Ni-Ga-Al compound Ni<sub>3</sub>Ga<sub>2</sub>Al in P-3m1, #164, (11-20) facet, 8.1 Å slab by MVS -> density of states within about 0.2 eV of the Fermi level 0.510 states/eV per atom
ZnAl3 in P4/mmm, (110) surface, 10.0 Å film by HISS (remark: doubtful) -> density of states within about 0.2 eV of the Fermi level 0.268 states/eV per atom
W5Mo4 in I4/mmm, (110) surface, 13.3 Å film by r2SCAN meta-GGA -> density of states within about 0.2 eV of the Fermi level 0.613 states/eV per atom
Ag-Sn compound Ag<sub>8</sub>Sn in I4/mmm, #139, (0 0 1) facet, 6.1 Å slab by DFT-LDA (remark: doubtful) -> density of states within about 0.2 eV of the Fermi level 0.256 states/eV per atom
Hf<sub>2</sub>S<sub>3</sub> (hafnium sulfide) in R-3, #148 by DFT (PBEsol) -> density of states within about 0.2 eV of the Fermi level 0.354 states/eV per atom
Mg3Zr4 in I4/mmm, (101) surface, 9.1 Å film by r2SCAN meta-GGA -> density of states within about 0.2 eV of the Fermi level 1.025 states/eV per atom
Sc-Mn-Cu compound Sc<sub>5</sub>MnCu<sub>4</sub> in P4/mmm, #123, (1 1 0) facet, 9.0 Å slab by r2SCAN+rVV10 -> density of states within about 0.2 eV of the Fermi level 0.904 states/eV per atom, spin polarisation near the Fermi level -9.74 %, largest spin moment on one atom 3.849 μB
ZrNb<sub>2</sub>C<sub>2</sub> (zirconium niobium carbide), (100) film, slab thickness of about 10 Å, surface indexed in the ordered cell by HSE06 hybrid DFT -> density of states within about 0.2 eV of the Fermi level 0.295 states/eV per atom
Mg2LaPd2 in I4/mmm by r2SCAN+SOC -> density of states within about 0.2 eV of the Fermi level 0.449 states/eV per atom
Mn3Ga2Al2, (100) film, about 8 Å thick (on the ordered crystal's own axes), with Sn for the outermost Al by HISS -> density of states within about 0.2 eV of the Fermi level 0.352 states/eV per atom, spin polarisation near the Fermi level -22.88 %, largest spin moment on one atom 3.980 μB
W2SeTe3 in Pm, sheet, 1 layer by r2SCAN+D3(BJ) -> density of states within about 0.2 eV of the Fermi level 0.159 states/eV per atom
LaY3In2 in Pmc21, (110) surface, 9.3 Å film by HSE06 hybrid DFT -> density of states within about 0.2 eV of the Fermi level 0.530 states/eV per atom
Ta-Mo compound TaMo<sub>5</sub> in P-3m1, #164, (11-20) facet, 6.7 Å slab by DFT (PBEsol) (remark: doubtful) -> density of states within about 0.2 eV of the Fermi level 0.988 states/eV per atom
NbPt4Pd2 in C2/m, (110) surface, 10.7 Å film by DFT (PBEsol) -> density of states within about 0.2 eV of the Fermi level 0.730 states/eV per atom
Ag-In compound AgIn<sub>8</sub> in I4/mmm, #139, (1 0 0) facet, 19.6 Å slab by r2SCAN meta-GGA -> density of states within about 0.2 eV of the Fermi level 0.385 states/eV per atom
Ti-Mn-Ga compound TiMn<sub>2</sub>Ga<sub>3</sub> in Cmmm, #65, (1 0 0) facet, 7.6 Å slab by DFT (PBEsol) (remark: doubtful) -> density of states within about 0.2 eV of the Fermi level 0.695 states/eV per atom, spin polarisation near the Fermi level -9.51 %, largest spin moment on one atom 3.005 μB